Ca3Rh4Ga4 (I-43m) | PBEsol | magnetic moment: 0.00 μB per atom
C14 Laves phase Li2Ca, spin-orbit: if heavy | phonons alone in r2SCAN, at 300 K | phonon-limited resistivity at 300 K in r2SCAN, with any correction for spin-orbit coupling: 8.98 μΩ cm | mean free path of electrons at 300 K in r2SCAN, with any correction for spin-orbit coupling: 15.8 nm
BiIn4Te3 (R-3m) | r2SCAN+rVV10 | volume: 29.7 Å³ per atom
In2Te5 (C2/m) | r2SCAN+rVV10 | density: 5.94 g/cm³ | energy above competing phases: -6 meV/atom | cohesive energy: 2.85 eV/atom
GdZnGa (P63/mmc), (10-12) slab | r²SCAN | surface energy: 1.16 J/m²
calcium diantimonide (CaSb2) (C2/m) | r2SCAN+rVV10 | magnetic moment: 0.00 μB per atom
Sr4Nb2O9 (P63/m), (0001) surface | r²SCAN | ionization energy: 3.80 eV
Ba4OF3 (R-3m) | r²SCAN | largest atomic moment: 0.12 μB | magnetisation: 0.00 T | size of the spin polarisation at Fermi level: 0.00 %
CuInTeS (I212121), (012) slab | r2SCAN+rVV10 | surface energy: 0.51 J/m²
CaScAlSiO6 (P21/c) | r²SCAN | density: 3.35 g/cm³ | energy above competing phases: 11 meV/atom | cohesive energy: 6.59 eV/atom
LaMgCu2 (P63/mmc) | r²SCAN | bulk modulus: 59 GPa
vanadium (V) (Pm-3n) | r2SCAN+rVV10 (remark: the magnetic order is undecided) | magnetic moment: 0.00 μB per atom
Y2CuAu (P21/m) | r²SCAN | density: 8.00 g/cm³ | energy above competing phases: 4 meV/atom | cohesive energy: 4.49 eV/atom | states at Fermi level: 0.74 per eV per atom
Na2GeS3 (P21/c) | perturbation theory (r2SCAN) | electronic permittivity, as AMSET was given it: 4.0
vanadium monosulfide (VS) (P63/mmc) | HSE06 | calculated band gap: 2.67 eV
Mn2Co3Al (P-3m1), (01-12) slab | r²SCAN | surface energy: 2.33 J/m²
Ga2BiSb (I-42d) | PBEsol | bulk modulus: 46 GPa
SrAu3Al4 (P4/mmm) | Eliashberg theory (on r2SCAN's linear response, with PBEsol's spin-orbit correction) | product of λ and the phonons' mean square energy in r2SCAN, with any correction for spin-orbit coupling: 169 meV² | logarithmic mean energy of the phonons that couple in r2SCAN, with any correction for spin-orbit coupling: 14.0 meV
Zr5CuBi3 (P63/mcm), (10-10) slab | r²SCAN | work function: 4.01 eV
Ti5C4N (R-3m) | anisotropic Eliashberg theory in r2SCAN | superconducting temperature by anisotropic Eliashberg theory in r2SCAN, with any correction for spin-orbit coupling: 0.6 K
Ba3Ag3Au2 (P-62m), (22-41) slab | r²SCAN | surface energy: 0.55 J/m²
Lu3Ir7B2 (R-3m) | r²SCAN | formation energy: -0.79 eV per atom
TlAlSiO4 (Pnma) | Boltzmann equation in r2SCAN | mean width of the phonons, as a share of their frequency, at 300 K by the Boltzmann equation in r2SCAN: 21.55 %
ZnGaAsS (R3m), gap: own, wavelength: 589, thickness: 500 | r2SCAN with independent particles and r2SCANh's gap | spread of the onset of absorption between polarisations: 0.49 eV | absorption coefficient at 589 nm: 0.73 per μm | limiting solar efficiency of a film 500 nm thick: 17.2 % | electronic permittivity by independent particles: 7.40
scandium aluminate (ScAlO3) (R3c) | r²SCAN (remark: without LO-TO splitting) | highest zone-center phonon: 722 cm⁻¹
Zr4CN (Imma) | r²SCAN (remark: the magnetic order is undecided) | magnetic moment: 0.07 μB per atom
Ce2NiPtSn2 (Pmc21) | r²SCAN | shear modulus: 38 GPa | Young's modulus: 98 GPa
pyrochlore lutetium stannate | Boltzmann equation in r2SCAN | share of the lattice thermal conductivity that is tunnelling between modes at 300 K by the Boltzmann equation in r2SCAN: 24.00 % | ratio of the best direction's lattice thermal conductivity to the worst's at 300 K by the Boltzmann equation in r2SCAN: 1.00 | lattice thermal conductivity in its worst direction at 300 K by the Boltzmann equation in r2SCAN: 2.43 W/(m K) | mean width of the phonons, as a share of their frequency, in r2SCAN at 300 K: 5.3 % | mean lattice thermal conductivity in r2SCAN at 300 K: 2.43 W/(m K)
Pd2Al (Pnma), (101) slab | r²SCAN | work function: 4.62 eV
Pd5TlP (P4/mmm), (111) slab | r²SCAN | work function: 4.68 eV
orthorhombic calcium titanate | HSE06 | calculated least direct gap: 3.95 eV | density: 4.08 g/cm³ | energy above competing phases: -16 meV/atom; vs measured: smallest direct gap 3.5 eV (orthorhombic perovskite, Gamma-Gamma, approximate), density 4.05 g/cm³ (perovskite, synthetic)
CdZnSn2Sb4 (I-4) | r²SCAN | shear modulus: 23 GPa | Young's modulus: 59 GPa